Task: estimate the r2SCAN with HSE06 band edges result for a P-on-Zn antisite (PZn) in chalcopyrite ZnGeP$_2$ in I-42d (at the chemical potential limit most favorable to the defect).
Answer: E$_{form}$ (E$_F$ at midgap) 2.17 eV

Task: estimate the DFT (r2SCAN) result for the (100) surface of LiMg2Tl in Fm-3m (ending in half a plane of Mg over LiTl).
Answer: surface energy 0.61 J/m²

Q: What does DFT (r2SCAN) give for a (210) slab of orthorhombic SnAu in Pnma (SnAu termination above SnAu)?
A: The tensile surface stress τ averaged over in-plane directions is 1.2 N/m.

Q: What does r2SCAN+rVV10 give for GeTe in R-3m?
A: The E$_{exf}$ is 30.5 meV/Å², the exfoliation energy E$_{exf}$ is 211 meV atom⁻¹ and the vacuum level difference between the two sides of the monolayer is 0.06 eV.

Task: estimate the DFT (r2SCAN) result for a (110) slab of orthorhombic ordered In$_{0.5}$Al$_{0.5}$N in Pmc2$_1$ (InAlN$_2$ termination above InAlN$_2$, from the bulk band edges).
Answer: VBM depth below vacuum 5.49 eV

Q: What does hybrid DFT (HSE06) give for a F dopant on a Se site (FSe) in rhombohedral InGeSe in R-3m (remark: further charges may be stable)?
A: The charge-state transition level (+1/-1) referenced to the VBM is 0.69 eV and the charge-state transition level (+1/-1) under the CBM is 0.06 eV.

Q: What does r2SCAN with HSE06 band edges give for a S dopant on a F site (SF) in orthorhombic GaMgF$_5$ in C222$_1$ (position 4a, x/a = 0.66, y/b = 0, z/c = 0) (remark: further charges may be stable)?
A: The zero-phonon line for hole capture in charge state -1 is 5.30 eV, the relaxation energy for hole capture in charge state -1 is 1.57 eV, the avg. phonon energy (h⁺ capture at q = -1) is 51 meV, the lower limit on the Huang–Rhys factor for hole capture by a center of charge -1 is 30.5, the classical hole capture barrier from the configuration coordinate diagram (initial charge -1) is 2.21 eV and the emission peak energy for radiative hole capture in charge state -1 is 3.73 eV.

Q: What does r2SCAN+rVV10 with HSE06 band edges give for a K dopant on a Mo site (KMo) in molybdenite (MoS$_2$) in P6$_3$/mmc (remark: further charges may be stable)?
A: The zero-phonon transition energy for electron capture by the q = -1 defect is 0.80 eV, the Franck–Condon relaxation energy on electron trapping by the -1 charge state is 0.17 eV, the average phonon energy ⟨ħω⟩ for electron trapping at a defect of charge -1 is 19 meV, the lower bound on the HR factor for electron capture at charge -1 is 8.6, the classical NMP barrier (e⁻ capture, initial charge state -1) is 0.59 eV and the free-to-bound emission peak (radiative electron capture, initial q = -1) is 0.63 eV.